DFT results

formula & system & theory & remark & result \\
\hline
interstitial C near the interface of SiO2 on the polar faces of 4H-SiC (model 3) & 5.0 Å into the amorphous SiO2 from interface 2, the C face, (000-1), of 4H-SiC against SiO2, bonded to 1 O + 1 Si at charge +2, bonded to 1 O + 2 Si at charge -2 & HISS & one site in one model; one charge is only metastable; includes a wider rearrangement of the stack; the same calculation in HSE06 missed its lab check & Et − Ev (0/-1), 4H-SiC 3.91 eV \\
interstitial C near the interface of Al2O3 on 4H-SiC(0001) & 0.5 Å into the amorphous Al2O3 from interface 2, the C face, (000-1), of 4H-SiC against Al2O3, bonded to 1 C + 3 Si at charge +2, bonded to 2 Al + 1 C + 1 Si at charge -4 & TASK & one site in one model; includes a wider rearrangement of the stack; involves a charge that breaks a bond of the interface's own; not converged with the cell's size; the same calculation in HSE06 missed its lab check & Et − Ev (0/-2), 4H-SiC 0.99 eV; Et − Ev (-2/-3), 4H-SiC 2.59 eV \\